First-principles data

gaseous LaCl2(OtBu)⁻, doublet, anion of: (tert-butoxo)dichlorolanthanum / ωB97X-D3(BJ) / charge on the La atom from Hirshfeld population analysis (HPA): 0.26 e / Hirshfeld partial charge on each chlorine atom: -0.43 e / net charge on the t-BuO group from Hirshfeld population analysis: -0.39 e / Hirshfeld spin population on the La atom: 0.94 / spin population (Hirshfeld) of each chlorine atom: 0.01 / Hirshfeld spin on the OC(CH3)3 fragment: 0.03